Computed values

compound & space group & functional & result \\
\hline
praseodymium holmium sulfide (PrHo$_3$S$_6$) & P2$_1$/m & r²SCAN & 46 component of the elastic stiffness tensor in Voigt notation -0.3 GPa \\
lanthanum silver silicide (LaAgSi) & P6$_3$/mmc & r²SCAN & formation enthalpy -0.62 eV/atom \\
lithium thallium technetium oxide (LiTlTc$_2$O$_8$) & C2/m & r²SCAN & main component V$_{zz}$ of the EFG tensor at Tc 1.37 ×10²¹ V/m²; Tc-site field-gradient asymmetry parameter 0.40; unsigned quadrupole coupling constant (QCC) of Tc 4.26 MHz; position of the highest-frequency peak in the technetium NQR spectrum 0.701 MHz \\
Hf$_4$ZnC$_2$Bi & P$\bar{6}$m2 & r²SCAN & reflection dip wavelength λ$_{dip}$ 400 nm; reflectivity at the dip wavelength 37 % \\